Computed values

Within PBEsol on r2SCAN+rVV10 geometries, Al in place of Hf paired with a vacancy of O at the 180° domain wall on (010) in polar orthorhombic (Pca21) HfO2 (with the tetragonal pattern reversed and the polar layers in register, which is locally Pbca, charge +1, defect at (0, 0, 0) and (-0.25, -0.25, -0.25) of the non-polar parent's cell, 3-fold O site, one defect per 53 Å² of wall) (remark: not checked against measurements; the defect partly reverses its neighbours; the defect changes its form as the wall passes; a layer can be half reversed, so the wall's places are only nominal; uncorrected for its images' field, which can attract the wall) is found to have a binding energy to the wall (positive if they attract) of -0.061 eV. Within LDA on r2SCAN+rVV10 geometries, Y substituting for Hf at the 180° domain wall on (010) in ferroelectric orthorhombic (Pca2_1) Hf0.5Zr0.5O2 (with tetragonal displacements inverted across the wall and no slip of the polar layers, giving local Pbca order, alternating cation planes normal to c, charge state -1, defect occupying (0, 0, 0) in reduced coordinates of the nonpolar parent, 53 Å² of wall per defect) (remark: not checked against measurements; uncorrected for its images' field, which can attract the wall) is found to have a binding energy to the wall (positive if they attract) of 0.036 eV and a size of its energy difference between the two domains of 0.001 eV.